First-principles data

| Crystal | Space group | Case | Functional | Ionization potential [eV] |
|---|---|---|---|---|
| tetragonal zinc germanium dinitride | I-42d | (110) surface, 9.6 Å thick layer | HSEsol | 6.58 |